DFT results

- monoclinic zirconia (space group P2<sub>1</sub>/c), Nb-F pair (Nb<sub>Zr</sub>–F<sub>i</sub>), charge -2, spin 1, about C1 symmetry, nucleus: Zr with 7 O at 2.08 to 2.25 Å, 3.51 Å from the atom with the most spin: PBEsol on HSE06 geometries (remark: not checked against measurements) quadrupolar coupling constant of ⁹¹Zr -17.6 MHz
- P on a Si site at the Si-terminated NiSi<sub>2</sub>(111)/O-terminated α-quartz SiO<sub>2</sub>(0001) coincidence interface, one solute per 0.88 nm² of interface, lattice-matched at 7:4 surface cells with a 19.1° twist, mismatch strain of 2.4% and 2.4% taken up by SiO<sub>2</sub>: DFT-PBEsol (remark: not checked against measurements; an idealized interface, with no sites tried inside the SiO2; the partner has distorted) energy change on moving the solute from a substitutional site in bulk NiSi<sub>2</sub> to the most stable segregation site -0.90 eV